First-principles data

According to WC, ordered Mg<sub>0.75</sub>Zn<sub>0.25</sub>Se (space group No. 123) (remark: doubtful: it includes the strain energy of another functional's geometry) has an enthalpy of formation of -1.06 eV/atom.
At the PET-OMAD-S (machine-learned potential) level, Ta<sub>2</sub>VB<sub>4</sub> (space group No. 71) shows an enthalpy of formation of -0.81 eV/atom.
At the HSE06+D3(BJ) level, Cd<sub>4</sub>SbAs<sub>3</sub>Br<sub>4</sub> (space group No. 8) (remark: doubtful: it relaxed to a cell whose proportions differ from the given one's by over 8%) shows an enthalpy of formation of -0.55 eV/atom.
At the RPA@r2SCAN level, ZnN2 (space group C2/m) shows an enthalpy of formation of 0.32 eV/atom.
According to LAK, InGa2PSb2 (space group Cm) (remark: doubtful: it includes the strain energy of another functional's geometry) has an enthalpy of formation of -0.30 eV/atom.
According to r2SCAN+rVV10, NbNi<sub>2</sub>Zn<sub>3</sub> (space group No. 123) has an enthalpy of formation of -0.19 eV/atom.
According to SevenNet-l3i5 (machine-learned potential), Pd<sub>4</sub>AuCuSn<sub>2</sub> (space group No. 38) has an enthalpy of formation of -0.37 eV/atom.
At the r²SCAN level, SnCd<sub>4</sub>S<sub>2</sub>Te<sub>3</sub> (space group No. 160) shows an enthalpy of formation of -0.49 eV/atom.